First-principles data

Hf3NbFe4 (P4/mmm, #123)
functional: PBEsol
D(E) averaged from about 0.2 eV below to about 0.2 eV above EF: 0.616 states/eV per atom
DOS spin polarization near EF: 54.98 %
maximum local spin moment: 0.676 Bohr magnetons
MCA energy (positive for easy-axis anisotropy): 0.007 meV per atom
magnetocrystalline anisotropy energy density (positive for an easy axis): 0.073 MJ/m³
orbital moment of the most magnetic element: 0.009 Bohr magnetons

NbSn (I4/mmm, #139), +1.6% uniaxial strain along [001]
functional: r2SCAN
D(E) averaged from about 0.2 eV below to about 0.2 eV above EF: 0.690 states/eV per atom
avg. Fermi velocity vF: 3.658 10⁵ m/s
strain energy: 2.844 meV per atom
uniaxial stress σ (positive in tension): 2.647 GPa